tetragonal GaFe$_2$Ti$_3$ (P4/mmm) by HSE06 -> calculated energy band gap 0.00 eV